beta-tin tungstate
functional: the Bethe-Salpeter equation (on r²SCAN's bands)
lowest singlet exciton binding energy from the Bethe–Salpeter equation: 0.809 eV
E(first bright exciton) − E(S1): 0.000 meV
E(first non-dark singlet) − E(S1): 0.000 meV
total oscillator strength f_tot of the first bright exciton: 1.11 per nm³
oscillator strength f of the lowest-energy bright exciton, maximized over light polarization: 1.1 per nm³
exciton singlet–triplet splitting: 226.9 meV

vanadium antimonate in Pnna, gap: G0W0
functional: the Bethe-Salpeter equation (on r²SCAN's bands)
lowest singlet exciton binding energy from the Bethe–Salpeter equation: 0.338 eV
splitting between the lowest singlet exciton and the first bright exciton: 147 meV
E(first non-dark singlet) − E(S1): 78 meV
total oscillator strength f_tot of the first bright exciton: 0.16 per nm³
oscillator strength f of the lowest-energy bright exciton, maximized over light polarization: 0.5 per nm³
exciton singlet–triplet splitting: 54.8 meV

demicheleite-(Cl) (bismuth sulfochloride) in Pnma
functional: the Bethe-Salpeter equation (on r²SCAN's bands)
lowest singlet exciton binding energy from the Bethe–Salpeter equation: 0.178 eV
exciton singlet–triplet splitting: 28.1 meV

Hg3Ga2S2Br4 in P-1
functional: the Bethe-Salpeter equation (on r²SCAN's bands)
lowest singlet exciton binding energy from the Bethe–Salpeter equation: 0.473 eV
E(first bright exciton) − E(S1): 0.000 meV
E(first non-dark singlet) − E(S1): 0.000 meV
total oscillator strength f_tot of the first bright exciton: 6.95 per nm³
oscillator strength f of the lowest-energy bright exciton, maximized over light polarization: 20.9 per nm³
exciton singlet–triplet splitting: 543.0 meV